MoZn3 (Pm-3m, No. 221)
functional: r²SCAN
CIELAB lightness L*: 71
colour parameter a*: 1
color parameter b*: -8
CIELAB chroma C*: 8

TaCoNi4 (F-43m, No. 216)
functional: r²SCAN
CIELAB lightness L*: 80
colour parameter a*: 2
color parameter b*: 4
CIELAB chroma C*: 5

Sr2Au4In3Ga (P-4m2)
functional: r²SCAN
CIELAB lightness L*: 88
colour parameter a*: -1
color parameter b*: 5
CIELAB chroma C*: 5

Ti4CuGa (Cmmm, No. 65)
functional: r²SCAN
CIELAB lightness L*: 79
colour parameter a*: -1
color parameter b*: 5
CIELAB chroma C*: 5

Hf3VFe4 (P4/mmm, No. 123)
functional: r²SCAN
CIELAB lightness L*: 76
colour parameter a*: 0.00
color parameter b*: 2
CIELAB chroma C*: 2

Ca2In2Ga (C2/m, No. 12)
functional: r²SCAN
CIELAB lightness L*: 81
colour parameter a*: -1
color parameter b*: 0.00
CIELAB chroma C*: 1

Mg3Ni2IrIn3 (P-62m, No. 189)
functional: r²SCAN
CIELAB lightness L*: 76
colour parameter a*: 1
color parameter b*: 0.00
CIELAB chroma C*: 1

La7GeBi2N2 (I4/mmm)
functional: r2SCAN+rVV10
CIELAB lightness L*: 68
colour parameter a*: -3
color parameter b*: 0.00
CIELAB chroma C*: 3

MnRh5In4 (P4/mmm, No. 123)
functional: r²SCAN
CIELAB lightness L*: 77
colour parameter a*: 1
color parameter b*: 8
CIELAB chroma C*: 8

K2SrInAs2 (Pmc21, No. 26)
functional: r2SCAN+rVV10
CIELAB lightness L*: 63
colour parameter a*: -3
color parameter b*: 1
CIELAB chroma C*: 3

Nb3VMn2 (P4/mmm, No. 123)
functional: r²SCAN
CIELAB lightness L*: 81
colour parameter a*: 0.00
color parameter b*: 1
CIELAB chroma C*: 1

Mg3Al2 (P4132, No. 213)
functional: r²SCAN
CIELAB lightness L*: 94
colour parameter a*: 0.00
color parameter b*: 0.00
CIELAB chroma C*: 1

ordered VW1.5Mo1.5 (Immm, No. 71)
functional: r²SCAN
CIELAB lightness L*: 80
colour parameter a*: 1
color parameter b*: 2
CIELAB chroma C*: 2

ScPd6Ge (Amm2)
functional: r²SCAN
CIELAB lightness L*: 80
colour parameter a*: -1
color parameter b*: 4
CIELAB chroma C*: 4

Tb2Mg (I4/mmm, No. 139)
functional: r²SCAN
CIELAB lightness L*: 80
colour parameter a*: -1
color parameter b*: -4
CIELAB chroma C*: 4

ScHf4N4 (I4/m, No. 87)
functional: r²SCAN
CIELAB lightness L*: 84
colour parameter a*: -3
color parameter b*: 5
CIELAB chroma C*: 6

Sr2ZnAl3 (Pmm2, No. 25)
functional: r²SCAN
CIELAB lightness L*: 74
colour parameter a*: 13
color parameter b*: 7
CIELAB chroma C*: 15

Mg5Au (P-62m, No. 189)
functional: r²SCAN
CIELAB lightness L*: 93
colour parameter a*: 0.00
color parameter b*: -1
CIELAB chroma C*: 1

BaPdZnSi2 (I-4m2, No. 119)
functional: r²SCAN
CIELAB lightness L*: 71
colour parameter a*: 5
color parameter b*: -6
CIELAB chroma C*: 8

Cu6Zn8Ge (R-3, No. 148)
functional: r²SCAN
CIELAB lightness L*: 86
colour parameter a*: 1
color parameter b*: 6
CIELAB chroma C*: 6

BaPdAs2 (Cmcm)
functional: r²SCAN
CIELAB lightness L*: 72
colour parameter a*: 7
color parameter b*: 12
CIELAB chroma C*: 14

MgRhAuZn (F-43m)
functional: r²SCAN
CIELAB lightness L*: 76
colour parameter a*: 6
color parameter b*: 11
CIELAB chroma C*: 13

ordered Ba0.5Sr0.25Ca0.25 (Pmmm, No. 47)
functional: r²SCAN
CIELAB lightness L*: 80
colour parameter a*: -2
color parameter b*: 6
CIELAB chroma C*: 6

AcPdSi3 (I4mm, No. 107)
functional: r²SCAN
CIELAB lightness L*: 78
colour parameter a*: -2
color parameter b*: 0.00
CIELAB chroma C*: 2

BaIr2Si2 (Fddd, No. 70)
functional: r²SCAN
CIELAB lightness L*: 67
colour parameter a*: -7
color parameter b*: -1
CIELAB chroma C*: 7

HfAgB (P-3m1, No. 164)
functional: r²SCAN
CIELAB lightness L*: 80
colour parameter a*: 3
color parameter b*: 14
CIELAB chroma C*: 14

MgCoIn (Pmmm, No. 47)
functional: r²SCAN
CIELAB lightness L*: 80
colour parameter a*: -2
color parameter b*: 4
CIELAB chroma C*: 4

LaMg3Rh4 (P4/mmm, No. 123)
functional: r²SCAN
CIELAB lightness L*: 79
colour parameter a*: 1
color parameter b*: 2
CIELAB chroma C*: 2

Ni2TaIn (P4/mmm, No. 123)
functional: r²SCAN
CIELAB lightness L*: 74
colour parameter a*: -2
color parameter b*: -2
CIELAB chroma C*: 3

YFe6Sn6 (P6/mmm)
functional: r²SCAN
CIELAB lightness L*: 77
colour parameter a*: 1
color parameter b*: 3
CIELAB chroma C*: 3

Sc4SbPTe2 (P2/m, No. 10)
functional: r²SCAN
CIELAB lightness L*: 65
colour parameter a*: 3
color parameter b*: 0.00
CIELAB chroma C*: 3

Sr4Pd3Au (Pmm2, No. 25)
functional: r²SCAN
CIELAB lightness L*: 74
colour parameter a*: 1
color parameter b*: 5
CIELAB chroma C*: 5